Task: estimate the DD-RSH-CAM result for molybdenum substituting for magnesium in orthorhombic ordered Mg$_{0.5}$Zn$_{0.5}$O in Pmc2$_{1}$ (ordered phase of the alloy) (remark: less sure for a partly filled d or f shell; the host's gap may be too wide).
Answer: transition level above valence band (+4/+3) 1.56 eV, transition level below conduction band (+4/+3) 4.17 eV, transition level above valence band (+3/+2) 2.20 eV, transition level below conduction band (+3/+2) 3.53 eV, transition level above valence band (+2/0) 4.96 eV and transition level below conduction band (+2/0) 0.77 eV

Task: estimate the r2SCAN+rVV10 result for polar o-phase Hf$_{0.5}$Zr$_{0.5}$O$_{2}$ (Pca21, No. 29) with S at an anion-site fraction of 1.56% (stress-free, single Hf$_{16}$Zr$_{16}$O$_{63}$S special quasirandom structure, lowest-barrier path found without constraints for polarization reversal in 32 formula units).
Answer: volume per cation site (at the transition state) 33.72 Å³ and computed band gap (at the transition state) 3.76 eV

Q: What does LAK on r2SCAN geometries give for a Zn atom (bonded to 5 O at 1.93 to 2.48 Å) in In-Ga-Zn oxide (amorphous, 1:2:1 metal atomic ratio) (pristine structure from quench run 6) (remark: such values missed their lab check; a learned potential made the glass)?
A: The quadrupole coupling C_Q of ⁶⁷Zn is -14.5 MHz.

Task: estimate the RPBE//rev-vdW-DF2 result for (CH$_{3}$)$_{3}$CNH$_{2}$* dissociation to CH$_{3}$C(CH$_{2}$)(CH$_{3}$)NH$_{2}$* and H* on the Mo(110) surface with 2.3 preadsorbed EtCp ligands per nm² (cell cross-section 1.75 nm^2) (remark: any barrier to entering the layer is left out).
Answer: energy of the transition state relative to the gas-phase reactant 1.74 eV

Task: estimate the DD-PBE0 on HSE06 geometries result for Mg on Ga's site next to Mg on Ga's site in wurtzite GaN in P63mc (charge -1, spin 1/2, about Cs symmetry, nucleus: N with 3 Ga at 1.91 to 1.92 Å and 1 Mg at 2.06 Å, 3.2 Å from the atom with the most spin).
Answer: isotropic ¹⁴N hyperfine coupling a 4.83 MHz, axial ¹⁴N hyperfine coupling b (A∥ = a + 2b) 4.11 MHz, quadrupole coupling eQVzz/h of ¹⁴N -1.37 MHz and net spin on the atom (in its Voronoi cell) 0.076 electrons

Task: estimate the PBEsol on HSE06 geometries result for scandium substituting for tin in rutile tin(IV) oxide (charge 0, spin 1/2, about Cs symmetry, nucleus: Sn with 6 O at 2.04 to 2.07 Å, 4.71 Å from the atom with the most spin).
Answer: net spin on the atom (in its Voronoi cell) -0.001 electrons

Task: estimate the r2SCAN+rVV10 result for the reaction BH3 → BH2* + H* (dissociative adsorption) on bare cubic TaN(100), distorted (periodic surface cell, 1.54 nm²) (remark: this method missed its lab check on barriers; its electronic state is in doubt; the ideal slab's distortion is peculiar to this cell).
Answer: activation barrier (from the adsorbed state) 0.80 eV and transition-state energy (relative to the separated reactants) -2.06 eV

Q: What does PBEsol give for a 4-atom Ru cluster on the hydroxylated m-HfO$_{2}$ ($\bar{1}$11) surface, with terminal and bridging OH coverages of 2.3 and 2.3 nm⁻² (lowest-lying isomer found, unreacted with the support) (remark: the same calculation in r2SCAN+rVV10 missed its lab check; the intact adatom is only metastable; rests on an intact structure that is metastable against reacting with the surface)?
A: The binding energy per atom against isolated adatoms (positive if bound) is 1.47 eV and the energy to detach one atom as an isolated adatom is 2.94 eV.

Task: estimate the harmonic transition-state theory on r2SCAN+rVV10//rev-vdW-DF2 result for the reaction Ni(tmeda)Cl2* → NiCl2* + tmeda* on Ni/Si-terminated NiSi(111) precovered with 7.8 Ni per nm² (1.54 nm² cell, tmeda: tetramethylethylenediamine) (remark: the same calculation in rev-vdW-DF2 missed its lab check on clean surfaces' barriers; the path may rise further; only an estimate, as no saddle converged; may be too fast, as any rise to the separated fragments isn't counted; may be bound too weakly, as this method favours another spin).
Answer: log10 of the reaction probability per collision from the gas (300 °C) 0.0

Task: estimate the r2SCAN result for magnesium substituting for silicon in orthorhombic TiSi (titanium monosilicide) in Pnma (remark: not checked against measurements).
Answer: solution energy (against bulk Mg and bulk Si) 2.72 eV

Q: What does HSE06 give for a defect pair of phosphorus substituting for silicon and hydrogen at an interstitial site in quartz (silicon(IV) oxide) in P3$_{2}$21 (total magnetic moment 0 μB for q = +2 and 1 μB for q = +1) (remark: it has rearranged away from the named sites; one charge is never the lowest (negative U); the pair isn't bound at some charges)?
A: The transition level above valence band (+2/+1) is 3.83 eV and the transition level below conduction band (+2/+1) is 3.99 eV.

Task: estimate the ωB97M-V/SMD//B3LYP-D4 result for the aqueous cleavage of the Zn-O bond of Zn(OH)(H2O)2-OSn(OH)3 (a cluster model of an oxide of In, Ga, Zn or Sn, such as IGZO or ITO) by HF with H3O⁺ (with 3 extra waters treated explicitly, 1 mol L⁻¹ preassembled etchant, metal first coordinates the incoming group) (remark: this method missed its lab check; the metal has fewer neighbors than in many solids, so may react far more easily than its film; the metal may hold too few waters; ωB97M-V's barriers on metals are below measured ones; forms with a further bridge, which can be much lower, were left out).
Answer: Gibbs energy barrier at 25 °C (largest rise from the reactants or any minimum reached first) 45.3 kJ/mol and log10 of the Eyring rate per bond in s⁻¹ (25 °C, 1 mol/L of preassociated etchant) 4.9